Computed values

When ZrSi₄C₅ (P3m1, no. 156) is calculated with PET-MAD-S 1.6 (machine-learned potential), the formation enthalpy is -0.18 eV atom⁻¹.
When Hf₂ZrGeO₈ (P2/m, no. 10) is calculated with r²SCAN, the volume per atom is 11.8 Å³ per atom.
We ran GGA-PBEsol on CrNbCSi (R3m, no. 160) ((0001)-plane biaxial strain: -2.4%) and found that its lattice parameter a is 2.898 Å, its c lattice constant is 19.55 Å, its ρ is 6.480 g/cc, its average nearest-neighbor distance is 2.151 Å, its shortest center-to-vertex distance in the C coordination polyhedron is 1.926 Å and its longest C bond length in the first coordination shell is 2.161 Å.
We ran GGA-PBE on beta-quartz SiO₂ ((0001)-plane biaxial strain: -1.2%) and found that its lowest ω_opt(Γ) (< 0 if imaginary) is -74.33 cm^-1 and its mean electronic dielectric constant ε_∞ is 2.358. When unstrained SiO2 (amorphous) is measured, the electronic permittivity is 2.15 (high-frequency dielectric constant).
We ran GGA-PBEsol on wurtzite CuCl (remark: doubtful) and found that its elastic tensor component C33 is 94.34 GPa.
When GaAl4P5 (Cm) (-2% biaxial strain in the (001) plane) is calculated with GGA-PBEsol, the directionally averaged hole effective mass (harmonic mean) is 0.323 m_0, the strain energy is 8.124 meV per atom and the average in-plane stress (tensile positive) is -3.186 GPa.
When SiZrSnS₆ (P3m1, no. 156) is calculated with rev-vdW-DF2, the near-Fermi-level density of states (DOS, window half-width ≈ 0.2 eV) is 0.332 states/eV per atom.
When SnPtCo₂O₄ (C2/m, no. 12) ((001)-plane biaxial strain: +0.8%) is calculated with GGA-PBE, the near-Fermi-level density of states (DOS, window half-width ≈ 0.2 eV) is 0.246 states/eV per atom.
We ran GGA-PBEsol on LaPb2TaO6 (C2/m) (+3% biaxial strain in the (001) plane) and found that its volume per atom is 15.5 Å³ per atom.
When NaAgCuF4 (Pc) (+6.75% shear strain between [010] and [001]) is calculated with LDA (remark: doubtful), the directionally averaged hole effective mass (harmonic mean) is 5.334 m_0, the highest spin magnetic moment among all atomic sites is 0.659 Bohr magnetons and the strain energy is 3.341 meV per atom.
We ran HSE06@PBE on a freestanding sheet of Ga₂SeS (in-plane strain: +2%, biaxial) and found that its CBM depth below vacuum is 3.97 eV.
When PbZn₄SeTe₄ (R3m, no. 160) is calculated with r²SCAN, the directionally averaged hole effective mass (harmonic mean) is 0.345 m_0.
When W₆CdSnSe₆ (P6̄, no. 174) is calculated with GGA-PBE, the calculated bandgap energy is 0.00 eV.
We ran PET-OMat-S (machine-learned potential) on NiAuCu₂In₂ (P6̄m2, no. 187) (remark: without LO-TO splitting) and found that its highest optical phonon frequency at Γ is 193 cm^-1.
When WMoP₂I₂ (Pmc2₁, no. 26) is calculated with optB88-vdW, the near-Fermi-level density of states (DOS, window half-width ≈ 0.4 eV) is 0.583 states/eV per atom.
We ran TASK on MnNiZn₂Te₄ (Pmm2, no. 25) ((001)-plane biaxial strain: +2%) and found that its net magnetization is 0.86 μB/atom.